First-principles data

clean (001)-oriented monoclinic HfO2 surface, surface O atom (bonded to H and 2 Hf; 0.2 Å above the adsorbate-free surface's top heavy atom) beside reacted HCOOH (split into CHO2 (on Hf) and H (on O)), coverage 0.95 per nm²; PBEsol ΔSCF on r2SCAN+rVV10 geometries (remark: its lab check passed, but had no case like this; the surface is metastable, as it has a lower form; other products may be lower); E_B(O 1s) (adsorbate-free surface E_vac = 0, calibrated to one experimental line): 537.70 eV; O 1s binding energy shift relative to the substrate peak: 1.52 eV